First-principles data

crystal & system & theory & remark & result \\
\hline
oxygen vacancy in amorphous indium–gallium oxide (In:Ga atomic ratio 1:1) & 32 sites able to capture electrons sampled, E$_{F}$ − E$_{CBM}$ = 0 & hybrid DFT (HSE06) & a learned potential made the glass; not checked against measurements & percentage of sites favoring the 0 charge state energetically 19 % \\
V_O in a-In-Si-Zn-O (In:Si:Zn = 3:1:2) & 23 sites able to capture electrons sampled, E$_{F}$ − E$_{CBM}$ = 0 & HISS & a learned potential made the glass; not checked against measurements & percentage of sites favoring the 0 charge state energetically 57 %; percentage of sites favoring the +2 charge state energetically 43 % \\